Calculated properties

Crystal; Symmetry; Functional; Energy of formation [eV/atom]
C6H7NO3; P2_1/m, #11; r²SCAN+rVV10; -0.30
SrAlIrO6; P312; DFT (r2SCAN); -1.95
C4H24B2MgN4; P2_12_12, #18; r²SCAN+rVV10; -0.27
K4Y3PaTe8; R-3m, #166; r²SCAN+rVV10; -1.52
LaMoN3; P4mm, #99; DFT (r2SCAN); -1.08
ScPd4In; C2/m, #12; DFT (r2SCAN); -0.71
Ni3Ge2; Pnma, #62; DFT (r2SCAN); -0.27
Ag4Zn3Ga; P4/mmm; DFT (r2SCAN); 0.00
CaPdGaSn; R3m; DFT (r2SCAN); -0.67
PbBe2(PO4)2; P2_1/c, #14; DFT (r2SCAN); -2.55
Cu3Zn3(AsO4)4; P21/c; r²SCAN+U; -1.39
NiVTe5; Cmcm, #63; r²SCAN+rVV10; -0.26
Sc4Al3Si; Pmm2; DFT (r2SCAN); -0.51
MgMn5Ti(PO4)6; P1, #1; r²SCAN+U; -2.51
KYGa2I6; R3, #146; r²SCAN+rVV10; -1.07
La3Zn2Sn2; Immm, #71; DFT (r2SCAN); -0.73
Be4B6O12S; I-43m, #217; DFT (r2SCAN); -2.62
Sr2GaGe; Amm2; DFT (r2SCAN); -0.65
SrGeAs2; I-42d, #122; r²SCAN+rVV10; -0.67
Ca2CuSn3; Pmm2, #25; DFT (r2SCAN); -0.45
BaCa2WN4; Pbca, #61; DFT (r2SCAN); -1.25
Ba3AuZn; P2_1/m, #11; DFT (r2SCAN); -0.39
Ca3Zn2In9; Immm; DFT (r2SCAN); -0.34
Ta3Nb3Pt2; R32, #155; DFT (r2SCAN); -0.46